Computed values

Task: estimate the r2SCAN+rVV10 result for the reaction [C4H7O]* + Mo(cht)(CO)3 → [C4H7O]Mo(cht)(CO)2* + CO (Mo(cht)(CO)3 = tricarbonyl(cycloheptatriene)molybdenum) at a full inhibitor layer of butanal (bound by butanal → C4H7O* + ½ H2; 4.0 per nm²) on bare W(110) slab (A = 1.48 nm² per cell) (remark: a spectator ligand has slipped on or left its metal; an unconfirmed saddle).
Answer: reacting Mo-O distance at the transition state 2.22 Å and reacting Mo-C distance at the transition state 2.53 Å